rVV10 run on CuSiO3 in Pmma, Sn substituting for Si, 1 in 6 (remark: not the ground state; doubtful: two programs disagree under rVV10) finished: calculated gap between filled and empty levels = 0.312 eV
SevenNet-0 (machine-learned potential) run on BP2Ru3Sc3 in P-62m finished: lowest optical phonon at the zone centre (negative if imaginary) = 106.5 cm⁻¹
LDA run on silica in Cmc2_1, H_O center (site 2 of 5), site fraction 1/16 finished: net spin moment of the cell = 1 μB, largest spin moment on one atom = 0.178 μB
HSE06 run on RbHS in P21/m, (010) surface, 15.1 Å film finished: ionization potential = 5.33 eV
r²SCAN run on Co6IrTa in P4/mmm, Va_Co^× center (next to 8 Co and 4 Ir), 32-atom simulation cell finished: density of states within about 0.4 eV of the Fermi level = 0.856 states/eV per atom, spin polarisation near the Fermi level = -50.56 %, net spin moment of the cell = 35.05 μB, largest spin moment on one atom = 1.883 μB
PBEsol run on GePdRuSi (100) surface in Pmn2_1, slab thickness = 9.4 Å finished: work function = 4.70 eV
TM run on Cu2MgSrZn2 in P-3m1 finished: density of states within about 0.2 eV of the Fermi level = 0.455 states/eV per atom
r²SCAN run on Pb3S4Sn in R-3m, Sn_Pb^× center (site 1 of 2), 32-atom supercell, referenced to the pure elements finished: formation energy = 0.47 eV
mBEEF run on Mn4TiW in F-43m, Zr_Ti center, site fraction 1/4 (remark: doubtful: it includes the strain energy of another functional's geometry) finished: substitution energy = 0.50 eV
optPBE-vdW run on AgAl2Cu3 (11-20) surface in P3m1, slab thickness = 8.2 Å finished: work function = 4.56 eV
HLE17 run on delafossite CuO2Y in R-3m, Rh_Cu center, site fraction 1/7 finished: net spin moment of the cell = 2.017 μB, largest spin moment on one atom = 1.671 μB
HSE06 run on Ca2PPt (010) surface in Amm2, slab thickness = 6.4 Å finished: work function = 3.51 eV
r²SCAN run on Al5Ga6InO18 in P1 (remark: doubtful) finished: hole mass (harmonic mean over directions) = 4.648 m_e
LDA run on Ag2FeSc3 in Cmmm (remark: doubtful: it includes the strain energy of another functional's geometry) finished: formation energy = -0.25 eV/atom
r²SCAN+D3(BJ)-ATM run on Y3Sc7 in C2/m finished: calculated band gap = 0.00 eV
HSE06 run on MnTa, film, in (110) orientation,, approximately 13 Å thick, with Fe on the outermost Mn sites (remark: doubtful) finished: work function = 4.83 eV